Cu3Au-type HfPt₃ / PBEsol / near-Fermi-level density of states (DOS, window half-width ≈ 0.2 eV) 0.065 states/eV per atom / unscreened plasma energy averaged over polarisation directions 2.258 eV / direction-averaged ρλ 82.47 10⁻¹⁶ Ω m²
Au₂NiGa (P4/mmm, #123) / PBEsol+SOC / near-Fermi-level density of states (DOS, window half-width ≈ 0.2 eV) 0.477 states/eV per atom
Zr3AgZn2 (P4mm) / HSE06 / near-Fermi-level density of states (DOS, window half-width ≈ 0.2 eV) 0.358 states/eV per atom
La₃AsS₂ (Immm, #71) / HSEsol / near-Fermi-level density of states (DOS, window half-width ≈ 0.2 eV) 0.348 states/eV per atom / isotropic shear modulus μ (Hill approximation) 48.20 GPa / modulus of elasticity (Hill average) 121.8 GPa / Poisson's ratio from the Hill-averaged bulk and shear moduli 0.263 / longitudinal wave velocity of the polycrystalline aggregate 5.029 km/s / polycrystalline shear wave velocity 2.852 km/s
SrYPt₂ (Amm2, #38), in the unit cell of CaYPt₂ / r2SCAN+rVV10 / near-Fermi-level density of states (DOS, window half-width ≈ 0.2 eV) 0.442 states/eV per atom / ⟨vF⟩ 5.156 10⁵ m/s
LaIr2B2N (I4/mmm), +0.8% uniaxial strain along [001] / r2SCAN+rVV10+SOC / near-Fermi-level density of states (DOS, window half-width ≈ 0.2 eV) 0.191 states/eV per atom / ΔE vs. the undeformed cell 0.585 meV atom⁻¹ / uniaxial normal stress (compression negative) 1.897 GPa
Ti₂Ag (I4/mmm, #139) / PBEsol / near-Fermi-level density of states (DOS, window half-width ≈ 0.2 eV) 0.729 states/eV per atom / ⟨vF⟩ 3.211 10⁵ m/s
La₂Pd₂GeAs (P6̄m2, #187), under an applied pressure of 1 GPa / BEEF-vdW / near-Fermi-level density of states (DOS, window half-width ≈ 0.2 eV) 0.622 states/eV per atom
Ba2Mn2FeCoP4 (C222), at 3 GPa / PBEsol / near-Fermi-level density of states (DOS, window half-width ≈ 0.2 eV) 0.665 states/eV per atom
CuO (P42/mmc), on the lattice of AgO / LDA / near-Fermi-level density of states (DOS, window half-width ≈ 0.2 eV) 0.608 states/eV per atom / ⟨vF⟩ 2.782 10⁵ m/s
Ir₂RhCu (P4mm, #99) / PBEsol / near-Fermi-level density of states (DOS, window half-width ≈ 0.2 eV) 0.723 states/eV per atom / ⟨vF⟩ 4.847 10⁵ m/s / isotropic shear modulus μ (Hill approximation) 158.2 GPa / modulus of elasticity (Hill average) 401.2 GPa / elastic stiffness constant C11 559.0 GPa / elastic stiffness constant C12 140.9 GPa
V₄ZnAlC₂ (P6̄m2, #187) / HISS / near-Fermi-level density of states (DOS, window half-width ≈ 0.2 eV) 0.474 states/eV per atom
Ga5N4Sb (Imm2), on the lattice of Ga5N4As / PBEsol / near-Fermi-level density of states (DOS, window half-width ≈ 0.2 eV) 0.167 states/eV per atom
NbO (Pm3̄m, #221), under an applied pressure of 10 GPa / BEEF-vdW / near-Fermi-level density of states (DOS, window half-width ≈ 0.2 eV) 0.377 states/eV per atom
LaCuAs2 (R-3m), on the lattice of LaIrAs2 / optB88-vdW / near-Fermi-level density of states (DOS, window half-width ≈ 0.2 eV) 0.896 states/eV per atom / ⟨vF⟩ 4.600 10⁵ m/s
Zr₃PdZn₂ (P4/mmm, #123) / LDA (VWN) / near-Fermi-level density of states (DOS, window half-width ≈ 0.2 eV) 0.799 states/eV per atom
LaFeMnSi₂ (I4̄m2, #119) / r2SCAN (remark: doubtful) / near-Fermi-level density of states (DOS, window half-width ≈ 0.2 eV) 0.498 states/eV per atom / spin polarization near the Fermi level 34.31 % / maximum spin magnetic moment on a single atom 3.555 μ_B
Na5Al2 (R-3m) / LDA / near-Fermi-level density of states (DOS, window half-width ≈ 0.2 eV) 0.468 states/eV per atom
Mn₂CoB₂ (Cmmm, #65) / HSE06 / near-Fermi-level density of states (DOS, window half-width ≈ 0.2 eV) 0.200 states/eV per atom / spin polarization near the Fermi level 38.91 % / maximum spin magnetic moment on a single atom 3.464 μ_B
Ga₃NPSb (P3m1, #156), under an applied pressure of 6 GPa / TPSS (remark: doubtful) / near-Fermi-level density of states (DOS, window half-width ≈ 0.2 eV) 0.203 states/eV per atom
Ga₃NPAs (P3m1, #156), under an applied pressure of 15 GPa / LDA / near-Fermi-level density of states (DOS, window half-width ≈ 0.2 eV) 0.083 states/eV per atom
Hf₃ZrO₂S₂ (P3m1, #156) / LAK / near-Fermi-level density of states (DOS, window half-width ≈ 0.2 eV) 0.311 states/eV per atom
TiIn₃ (I4/mmm, #139) / AM05 / near-Fermi-level density of states (DOS, window half-width ≈ 0.2 eV) 0.525 states/eV per atom / ⟨vF⟩ 4.370 10⁵ m/s
HfAl₂Si (I4̄m2, #119) / PBEsol+SOC / near-Fermi-level density of states (DOS, window half-width ≈ 0.2 eV) 0.241 states/eV per atom / ⟨vF⟩ 5.104 10⁵ m/s
Ca6PtAg (Amm2), +0.75% uniaxial strain along [010] / PBEsol / near-Fermi-level density of states (DOS, window half-width ≈ 0.2 eV) 0.780 states/eV per atom / ΔE vs. the undeformed cell 0.120 meV atom⁻¹ / uniaxial normal stress (compression negative) 0.189 GPa
Nb3Ta4Mo (P4/mmm) / HSE06 / near-Fermi-level density of states (DOS, window half-width ≈ 0.2 eV) 1.060 states/eV per atom
Al4AsSe3 (I4/mmm), on the lattice of Al4AsS3 / PBEsol / near-Fermi-level density of states (DOS, window half-width ≈ 0.2 eV) 0.289 states/eV per atom
Ga₃Al₂NSb₄ (R3m, #160) / LDA / near-Fermi-level density of states (DOS, window half-width ≈ 0.2 eV) 0.141 states/eV per atom
BaLa₂Ru (R3m, #160) / r2SCAN / near-Fermi-level density of states (DOS, window half-width ≈ 0.2 eV) 0.755 states/eV per atom / ⟨vF⟩ 2.812 10⁵ m/s
Ti2BN (Cmcm), +2.25% shear strain between [100] and [010] / PBEsol / near-Fermi-level density of states (DOS, window half-width ≈ 0.2 eV) 0.352 states/eV per atom / ΔE vs. the undeformed cell 2.143 meV atom⁻¹ / shear stress τ 3.199 GPa
FrNiH (Cmcm, #63), in the unit cell of FrPdH / r2SCAN / near-Fermi-level density of states (DOS, window half-width ≈ 0.2 eV) 0.506 states/eV per atom
TiTa2Nb5 (I4/mmm), on the lattice of TiTa2W5 / PBEsol / near-Fermi-level density of states (DOS, window half-width ≈ 0.2 eV) 1.373 states/eV per atom